Computed values

1. sulfur dioxide (SO₂) (Aea2), +2% uniaxial strain along [010], other dimensions held: PBEsol+D3(BJ) CBM effective mass 1.91 m_0
2. rhombohedral Se (R-3): PBEsol+D3+SOC CBM effective mass 0.53 m_0
3. Be2Zn3S3Te2 (R3m), +3.6% shear strain between [0001] and [1-100]: r²SCAN+SOC CBM effective mass 0.23 m_0
4. C8H4N2Se2 (P21/c), on the lattice of C8H4N2S2: optPBE-vdW (remark: doubtful) CBM effective mass 6.45 m_0
5. CS₁₄ (R-3m), at 1.5 GPa: rVV10 CBM effective mass 0.46 m_0
6. SnPtSe₃ (C2/m), +1.8% shear strain between [100] and [010]: rev-vdW-DF2 CBM effective mass 0.24 m_0
7. InAlO3 (R3c), -0.5% biaxial strain in the (0001) plane: GGA-PBEsol CBM effective mass 0.29 m_0
8. PdGeS₄ (P2/m): r²SCAN+D3(BJ) CBM effective mass 0.36 m_0
9. Zn₅PbS₅Se (P3m1): GGA-PBEsol CBM effective mass 0.97 m_0
10. Sn₂LaKO₆ (I-42m), -1% biaxial strain in the (001) plane: GGA-PBEsol CBM effective mass 0.33 m_0
11. Os₄Si₃Ge₃ (C222): r2SCAN meta-GGA (remark: doubtful) CBM effective mass 1.60 m_0
12. Zn₄BeMgS₆ (Cm), +1% uniaxial strain along [100]: r2SCAN meta-GGA CBM effective mass 0.25 m_0
13. β-NaFeO2-type zinc germanium nitride: GLLB-SC CBM effective mass 0.20 m_0
14. C14H10N4O4 (P-1), -1.6% uniaxial strain along [100]: rVV10 CBM effective mass 3.49 m_0
15. Zn₄HgS₃Se₂ (Imm2): GGA-PBEsol CBM effective mass 0.10 m_0
16. Sc₂ZnAg₂S₅ (Cm): GGA-PBEsol CBM effective mass 0.47 m_0
17. scandium oxide (Sc₂O₃) (Pbcn): GGA-PBEsol CBM effective mass 1.36 m_0
18. Ge₃Si₁₃ (R3m): GGA-PBEsol CBM effective mass 0.26 m_0
19. Sc₂SnSe₂Te₂ (C2), C2 order: revTPSS CBM effective mass 0.45 m_0
20. InCd₂LiSe₄ (I-42m), -3% biaxial strain in the (001) plane: GGA-PBEsol CBM effective mass 0.12 m_0
21. germanium tetrabromide (GeBr₄) (C2/c), at 8 GPa: EV93 CBM effective mass 1.13 m_0
22. C4H5N3O2 (P1), at 4 GPa: rVV10 (remark: doubtful) CBM effective mass 2.43 m_0
23. C₁₀H₁₀Ru (Pnma), +3% shear strain between [100] and [001]: r²SCAN+D3(BJ) CBM effective mass 1.36 m_0
24. Hg₃BeS₄ (P-43m), at 0.5 GPa: DFT-LDA CBM effective mass 0.08 m_0